Calculated properties

* amorphous Ge25Se46S29: r²SCAN+rVV10 (remark: a learned potential made the glass) phonon heat capacity C_v(100 K) in the harmonic approximation 0.236 J/(g K), phonon heat capacity C_v(150 K) in the harmonic approximation 0.294 J/(g K), phonon heat capacity C_v(200 K) in the harmonic approximation 0.327 J/(g K), phonon heat capacity C_v(250 K) in the harmonic approximation 0.347 J/(g K), phonon heat capacity C_v(300 K) in the harmonic approximation 0.359 J/(g K), phonon heat capacity C_v(400 K) in the harmonic approximation 0.372 J/(g K)
* non-crystalline 62.8HfO2–30.9TiO2–6.4Y2O3 (mol%): r²SCAN+rVV10 (remark: a learned potential made the glass) phonon heat capacity C_v(100 K) in the harmonic approximation 0.136 J/(g K), phonon heat capacity C_v(150 K) in the harmonic approximation 0.209 J/(g K), phonon heat capacity C_v(200 K) in the harmonic approximation 0.266 J/(g K), phonon heat capacity C_v(250 K) in the harmonic approximation 0.310 J/(g K), phonon heat capacity C_v(300 K) in the harmonic approximation 0.342 J/(g K), phonon heat capacity C_v(400 K) in the harmonic approximation 0.382 J/(g K)
* non-crystalline 49.4SnO2–16.9Ga2O3–13In2O3–20.8ZnO (mol%): r²SCAN+rVV10 (remark: a learned potential made the glass) phonon heat capacity C_v(100 K) in the harmonic approximation 0.174 J/(g K), phonon heat capacity C_v(150 K) in the harmonic approximation 0.258 J/(g K), phonon heat capacity C_v(200 K) in the harmonic approximation 0.323 J/(g K), phonon heat capacity C_v(250 K) in the harmonic approximation 0.371 J/(g K), phonon heat capacity C_v(300 K) in the harmonic approximation 0.407 J/(g K), phonon heat capacity C_v(400 K) in the harmonic approximation 0.452 J/(g K)
* non-crystalline N53Si42O5 (density 2.909 g/cm³): r²SCAN+rVV10 (remark: a learned potential made the glass) phonon heat capacity C_v(100 K) in the harmonic approximation 0.160 J/(g K), phonon heat capacity C_v(150 K) in the harmonic approximation 0.316 J/(g K), phonon heat capacity C_v(200 K) in the harmonic approximation 0.464 J/(g K), phonon heat capacity C_v(250 K) in the harmonic approximation 0.595 J/(g K), phonon heat capacity C_v(300 K) in the harmonic approximation 0.705 J/(g K), phonon heat capacity C_v(400 K) in the harmonic approximation 0.867 J/(g K)
* non-crystalline Co57B32P11: DFT (r2SCAN) (remark: a learned potential made the glass) phonon heat capacity C_v(500 K) in the harmonic approximation 0.565 J/(g K), phonon heat capacity C_v(600 K) in the harmonic approximation 0.580 J/(g K)
* non-crystalline 82.3SnO2–13.5WO3–4.2Ga2O3 (mol%): r²SCAN+rVV10 (remark: a learned potential made the glass) phonon heat capacity C_v(500 K) in the harmonic approximation 0.435 J/(g K), phonon heat capacity C_v(600 K) in the harmonic approximation 0.451 J/(g K)
* amorphous Al73Ta27 oxide: r²SCAN+rVV10 (remark: a learned potential made the glass) phonon heat capacity C_v(100 K) in the harmonic approximation 0.162 J/(g K), phonon heat capacity C_v(150 K) in the harmonic approximation 0.265 J/(g K), phonon heat capacity C_v(200 K) in the harmonic approximation 0.353 J/(g K), phonon heat capacity C_v(250 K) in the harmonic approximation 0.425 J/(g K), phonon heat capacity C_v(300 K) in the harmonic approximation 0.481 J/(g K), phonon heat capacity C_v(400 K) in the harmonic approximation 0.558 J/(g K)
* non-crystalline Si0.56Mg0.44O1.115N0.296: r²SCAN+rVV10 (remark: a learned potential made the glass) phonon heat capacity C_v(500 K) in the harmonic approximation 1.01 J/(g K), phonon heat capacity C_v(600 K) in the harmonic approximation 1.07 J/(g K)
* a-Ni66W34: DFT (r2SCAN) (remark: a learned potential made the glass; some cells are partly ordered) phonon heat capacity C_v(500 K) in the harmonic approximation 0.240 J/(g K), phonon heat capacity C_v(600 K) in the harmonic approximation 0.242 J/(g K)
* non-crystalline 32.5Y2O3–39.7ZrO2–27.8HfO2 (mol%): r²SCAN+rVV10 (remark: a learned potential made the glass) phonon heat capacity C_v(500 K) in the harmonic approximation 0.457 J/(g K), phonon heat capacity C_v(600 K) in the harmonic approximation 0.470 J/(g K)
* non-crystalline 77SiO2–23ZnO (mol%): r²SCAN+rVV10 (remark: a learned potential made the glass; the cells have voids) phonon heat capacity C_v(500 K) in the harmonic approximation 0.852 J/(g K), phonon heat capacity C_v(600 K) in the harmonic approximation 0.903 J/(g K)
* non-crystalline 71.8HfO2–17.3Ta2O5–10.9Al2O3 (mol%): r²SCAN+rVV10 (remark: a learned potential made the glass) phonon heat capacity C_v(100 K) in the harmonic approximation 0.122 J/(g K), phonon heat capacity C_v(150 K) in the harmonic approximation 0.183 J/(g K), phonon heat capacity C_v(200 K) in the harmonic approximation 0.232 J/(g K), phonon heat capacity C_v(250 K) in the harmonic approximation 0.270 J/(g K), phonon heat capacity C_v(300 K) in the harmonic approximation 0.299 J/(g K), phonon heat capacity C_v(400 K) in the harmonic approximation 0.336 J/(g K)
* amorphous Ti46Nb32Ta22 oxide: r²SCAN+rVV10 (remark: a learned potential made the glass) phonon heat capacity C_v(500 K) in the harmonic approximation 0.559 J/(g K), phonon heat capacity C_v(600 K) in the harmonic approximation 0.581 J/(g K)
* amorphous As29Se38Te33: r²SCAN+rVV10 (remark: a learned potential made the glass) phonon heat capacity C_v(100 K) in the harmonic approximation 0.201 J/(g K), phonon heat capacity C_v(150 K) in the harmonic approximation 0.231 J/(g K), phonon heat capacity C_v(200 K) in the harmonic approximation 0.244 J/(g K), phonon heat capacity C_v(250 K) in the harmonic approximation 0.252 J/(g K), phonon heat capacity C_v(300 K) in the harmonic approximation 0.256 J/(g K), phonon heat capacity C_v(400 K) in the harmonic approximation 0.260 J/(g K)
* amorphous Al63Sr21K16 oxide: r²SCAN+rVV10 (remark: a learned potential made the glass) phonon heat capacity C_v(100 K) in the harmonic approximation 0.272 J/(g K), phonon heat capacity C_v(150 K) in the harmonic approximation 0.399 J/(g K), phonon heat capacity C_v(200 K) in the harmonic approximation 0.501 J/(g K), phonon heat capacity C_v(250 K) in the harmonic approximation 0.581 J/(g K), phonon heat capacity C_v(300 K) in the harmonic approximation 0.645 J/(g K), phonon heat capacity C_v(400 K) in the harmonic approximation 0.731 J/(g K)
* a-Ni74B26: DFT (r2SCAN) (remark: a learned potential made the glass) phonon heat capacity C_v(100 K) in the harmonic approximation 0.224 J/(g K), phonon heat capacity C_v(150 K) in the harmonic approximation 0.323 J/(g K), phonon heat capacity C_v(200 K) in the harmonic approximation 0.387 J/(g K), phonon heat capacity C_v(250 K) in the harmonic approximation 0.428 J/(g K), phonon heat capacity C_v(300 K) in the harmonic approximation 0.455 J/(g K), phonon heat capacity C_v(400 K) in the harmonic approximation 0.487 J/(g K)